* low-density a-InGaZnO4 model with ρ = 5.53 g·cm⁻³, O atom (neighbours Ga at 1.90 Å (which has 4 O), Ga at 1.95 Å (4 O), Zn at 2.09 Å (4 O), In at 2.31 Å (4 O); 2.86 Å from the defect) at an O vacancy (charge +2; the missing O was bonded to 1 In and 2 Ga; nearest metals In at 2.1 Å, Ga at 2.6 Å, Ga at 2.6 Å, In at 3.3 Å and Zn at 3.4 Å), convolved with a 1 eV broadening function, energies calibrated on the observed peak of ZnO: r²SCAN with a full core hole (remark: not checked against measurements; a learned potential made the glass) peak cross-section of the O K-edge absorption (1st of 3 peaks) 1.61 Mb, peak cross-section of the O K-edge absorption (2nd of 3 peaks) 0.82 Mb, peak cross-section of the O K-edge absorption (3rd of 3 peaks) 0.57 Mb